compound	system	theory	remark	result
isolated neutral Hf–Hg diatomic system	most stable electronic state found, E = 0 for the dissociated atoms	scalar-relativistic LDA	not checked against measurements	interaction energy (0.45 Å apart) 7599.4 eV; interaction energy (0.5 Å apart) 5338.7 eV; interaction energy (0.6 Å apart) 2709.7 eV; interaction energy (0.7 Å apart) 1488.7 eV; interaction energy (0.8 Å apart) 855.1 eV; interaction energy (0.9 Å apart) 507.8 eV
isolated neutral Re–Ir diatomic system	most stable electronic state found, E = 0 for the dissociated atoms	scalar-relativistic LDA	not checked against measurements	interaction energy (0.45 Å apart) 7577.0 eV; interaction energy (0.5 Å apart) 5318.0 eV; interaction energy (0.6 Å apart) 2685.7 eV; interaction energy (0.7 Å apart) 1465.4 eV; interaction energy (0.8 Å apart) 833.6 eV; interaction energy (0.9 Å apart) 486.3 eV
isolated neutral Ta–Pb diatomic system	most stable electronic state found, E = 0 for the dissociated atoms	scalar-relativistic r2SCAN	not checked against measurements	interaction energy (1 Å apart) 343.0 eV; interaction energy (1.1 Å apart) 220.2 eV
isolated neutral Os–Hg diatomic system	most stable electronic state found, E = 0 for the dissociated atoms	scalar-relativistic ωB97M-V	not checked against measurements	interaction energy (1 Å apart) 340.5 eV; interaction energy (1.1 Å apart) 214.9 eV
isolated neutral Os–Ir diatomic system	most stable electronic state found, E = 0 for the dissociated atoms	scalar-relativistic ωB97M-V	not checked against measurements; lacks spin-orbit coupling, which matters here	interaction energy (1.1 Å apart) 181.2 eV; interaction energy (1.2 Å apart) 108.9 eV; interaction energy (1.3 Å apart) 64.36 eV; interaction energy (1.4 Å apart) 37.02 eV; interaction energy (1.5 Å apart) 20.34 eV; interaction energy (1.6 Å apart) 10.27 eV
an isolated pair of neutral Ta and Hg atoms	lowest electronic state found, relative to the separate atoms	scalar-relativistic MP2	not checked against measurements; lacks spin-orbit coupling, which matters here	interaction energy (2.2 Å apart) 1.768 eV; interaction energy (2.4 Å apart) 0.527 eV; interaction energy (2.6 Å apart) -0.059 eV; interaction energy (2.8 Å apart) -0.251 eV